{"compound": "parallel-aligned MoSe2 bilayer undergoing in-plane interlayer translation from AbA BcB to AbA CaC registry", "system": "at 2 GPa vertical pressure, sites listed from the bottom up, capitals for anions", "method": "optB86b-vdW", "remark": "the same calculation in r2SCAN+rVV10 missed its lab check; sensitive to the choice of valence shells", "width of a shear domain wall (Frenkel-Kontorova model) [nm]": 2.83}
{"compound": "clean (111) facet of Cu", "system": "reaction [C4H9S]* + AlMe2(OiPr) → Me* + [C4H9S]AlMe(OiPr) (AlMe2(OiPr) = isopropoxodimethylaluminium) at a full inhibitor layer of butanethiol (bound by BuSH → C4H9S* + ½ H2; 6.1 per nm²), less one molecule per cell,, at a gas pressure of 10 Pa, in a 1.48 nm² simulation cell", "method": "transition-state theory on optB88-vdW//r2SCAN+rVV10", "remark": "not checked against measurements; an unconfirmed saddle; with estimated vibrations", "Arrhenius activation energy of the reaction from the adsorbed state (250 °C) [eV]": 1.03, "log10 of the rate constant of the reaction from the adsorbed state in s⁻¹ (250 °C)": 3.1, "log10 of the reverse rate constant in s⁻¹ (250 °C)": 11.1, "log10 of the reaction probability per collision (250 °C)": -9.2}